r2SCAN run on monoclinic CsVAs2O7 in C2, monoclinic finished: shortest distance from V to its first shell of neighbours = 1.990 Å, longest distance from V to its first shell of neighbours = 2.132 Å
r2SCAN run on orthorhombic TiHf2VO8 in C222, orthorhombic, -2% (100) biaxial strain (remark: doubtful: the cells may be in different spin or electronic states, so their differences needn't come from the stated change) finished: shortest distance from V to its first shell of neighbours = 1.941 Å, longest distance from V to its first shell of neighbours = 1.948 Å
r2SCAN+D3(BJ) run on monoclinic PtV2S6 in C2/m, monoclinic finished: shortest distance from V to its first shell of neighbours = 2.356 Å, longest distance from V to its first shell of neighbours = 2.476 Å
HSE06 run on monoclinic Mg2V3O8 in C2/m, monoclinic finished: shortest distance from V to its first shell of neighbours = 1.816 Å, longest distance from V to its first shell of neighbours = 2.140 Å